First-principles data

ZrTiNb2Ge2 in Fmm2 / r²SCAN / volume per atom: 17.8 Å³/atom
InGa4AlAs3N3 in P1 / PBEsol / volume per atom: 16.7 Å³/atom